DFT results

MgCd2S3 in Imm2 was studied in DFT (r2SCAN), where its conduction-band effective mass along a equals 0.22 m_e, its electron effective mass along b equals 0.23 m_e and its electron effective mass along [001] equals 0.23 m_e.

monoclinic Ba₂AgBiO₆ in No. 12 was studied in DFT (r2SCAN), where its m_n* at 10° to the bc-plane normal equals 0.81 m_e, its electron effective mass along b equals 1.6 m_e and its m_e* (10° from [001]) equals 2.7 m_e.

Within r²SCAN+rVV10, hexagonal La₃MgGaSe₇ in No. 173 is found to have an effective mass of conduction electrons within the a–b plane of 3.4 m_e and an electron effective mass along [001] of 0.66 m_e.

monoclinic C₁₅H₁₁N₃O₃ in No. 9 was studied in r²SCAN+rVV10, where its electron effective mass along b equals 6.8 m_e and its m_e* at 3° from a equals 10 m_e.

Within DFT (r2SCAN), Tl2Rh2NpS6 in C2/m is found to have a m_e* (13° from [101̄]) of 0.24 m_e, an electron effective mass along b of 1.1 m_e and a m_n* at 20° to the bc-plane normal of 1.1 m_e.

monoclinic YSc₃Se₆ in No. 11 was studied in DFT (r2SCAN), where its electron effective mass along b equals 0.48 m_e, its m_n* at 17° to the bc-plane normal equals 0.95 m_e and its m_e* (17° from [001]) equals 2.1 m_e.

Within DFT (r2SCAN), KLi2PbF8 in P-1 is found to have a m_e* (18° from [11̄0]) of 3.5 m_e and a m_e* (18° from [110]) of 13 m_e.

Within r²SCAN+U, HfVF6 in C2/m is found to have an effective electron mass along a* of 1.3 m_e, an electron effective mass along b of 1.8 m_e and an electron effective mass along [001] of 1.8 m_e.

NaNi2CoF8 in Cmmm was studied in r²SCAN+U, where its electron effective mass along b equals 3.4 m_e and its conduction-band effective mass along a equals 4.9 m_e.

Within DFT (r2SCAN), orthorhombic barium aluminate (BaAl₂O₄) in No. 19 is found to have a conduction-band effective mass along a of 0.45 m_e, an electron effective mass along [001] of 0.46 m_e and an electron effective mass along b of 0.50 m_e.

monoclinic CrWO₄ in No. 14 was studied in r²SCAN+U, where its m_e* (2° from [001]) equals 0.41 m_e, its electron effective mass along b equals 0.83 m_e and its m_n* at 2° to the bc-plane normal equals 2.1 m_e.

K3PmDy2S6 in C2/m was studied in r²SCAN+rVV10, where its electron effective mass along b equals 0.50 m_e, its conduction-band effective mass along a equals 0.50 m_e and its out-of-plane (⊥ ab) electron effective mass m* equals 0.72 m_e.

monoclinic NaTl₅Br₆ in No. 12 was studied in r²SCAN+rVV10, where its electron effective mass along b equals 0.37 m_e, its m_n* at 17° to the bc-plane normal equals 0.38 m_e and its m_e* (17° from [001]) equals 0.41 m_e.

Within DFT (r2SCAN), KFeRhSe3 in P-1 is found to have a m_e* (3° from [11̄1̄]) of 0.85 m_e, a m_n* at 24° to the bc-plane normal of 1.8 m_e and a m_e* (9° from [011̄]) of 26 m_e.

Within r²SCAN+U, tetragonal Ba₂CoTaO₆ in No. 139 is found to have an effective mass of conduction electrons within the a–b plane of 5.2 m_e and an electron effective mass along [001] of 2.6 m_e.

Within DFT (r2SCAN), monoclinic LiBaGaN₂ in No. 12 is found to have an electron effective mass along b of 0.18 m_e, a m_e* at 2° from a of 0.30 m_e and an effective electron mass at 2° to the ab-plane normal of 0.50 m_e.

Within r²SCAN+rVV10, monoclinic C₁₀H₈CuN₁₀ in No. 14 is found to have a m_e* (4° from [001]) of 8.6 m_e.

Within r²SCAN+rVV10, Sr2HgO2At2 in C2/m is found to have a m_e* at 12° from a of 0.28 m_e, an effective electron mass at 12° to the ab-plane normal of 0.36 m_e and an electron effective mass along b of 0.39 m_e.

Within r²SCAN+rVV10, rhombohedral NaBiSeS in No. 160 is found to have an effective mass of conduction electrons within the a–b plane of 0.17 m_e and an electron effective mass along [001] of 1.8 m_e.

triclinic C₉H₁₃Ga in No. 2 was studied in r²SCAN+rVV10, where its effective electron mass along a direction 2° from [010] equals 1.2 m_e and its effective electron mass at 7° to the ab-plane normal equals 6.4 m_e.

Within DFT (r2SCAN), monoclinic CsAgBeF₄ in No. 11 is found to have a m_e* at 9° from a of 0.61 m_e, an electron effective mass along b of 0.67 m_e and an effective electron mass at 9° to the ab-plane normal of 0.89 m_e.

orthorhombic KNaAg₂I₄ in No. 23 was studied in r²SCAN+rVV10, where its conduction-band effective mass along a equals 0.46 m_e, its electron effective mass along b equals 0.52 m_e and its electron effective mass along [001] equals 1.0 m_e.

Within DFT (r2SCAN), tetragonal CsKNp₂O₇ in No. 123 is found to have an effective mass of conduction electrons within the a–b plane of 2.1 m_e.

Within r²SCAN+rVV10, orthorhombic K₂BaHgSb₂ in No. 26 is found to have a conduction-band effective mass along a of 0.067 m_e, an electron effective mass along [001] of 0.11 m_e and an electron effective mass along b of 0.17 m_e.

Within DFT (r2SCAN), monoclinic YTiNbO₆ in No. 14 is found to have a m_n* at 13° to the bc-plane normal of 2.6 m_e and a m_e* (13° from [001]) of 6.4 m_e.

Within r²SCAN+rVV10, monoclinic BaYbI₄ in No. 10 is found to have an electron effective mass along b of 0.39 m_e, an effective electron mass at 16° to the ab-plane normal of 0.56 m_e and a m_e* at 16° from a of 1.2 m_e.

Within DFT (r2SCAN), monoclinic RbCoIrS₃ in No. 11 is found to have a m_e* (3° from [101]) of 5.0 m_e and an electron effective mass along b of 18 m_e.

Within r²SCAN+U, rhombohedral Na₃MnGa₃O₈ in No. 166 is found to have an effective mass of conduction electrons within the a–b plane of 1.4 m_e and an electron effective mass along [001] of 2.9 m_e.

Within DFT (r2SCAN), rhombohedral Sr(PF₆)Cl in No. 160 is found to have an effective mass of conduction electrons within the a–b plane of 0.49 m_e and an electron effective mass along [001] of 0.74 m_e.

Within r²SCAN+rVV10, monoclinic Sr₅PbTe₆ in No. 12 is found to have a m_e* (8° from [101̄]) of 0.39 m_e and an effective electron mass m*_e (⊥ to that direction) of 0.38 m_e.

Within r²SCAN+rVV10, triclinic C₃₀H₃₄ in No. 2 is found to have a m_e* (13° from [011]) of 1.2 m_e, a m_e* (13° from [011̄]) of 4.6 m_e and a m_n* at 5° to the bc-plane normal of 25 m_e.

Within r²SCAN+U+rVV10, monoclinic KNiPdBr₆ in No. 5 is found to have an electron effective mass along b of 2.7 m_e and an effective electron mass along a* of 15 m_e.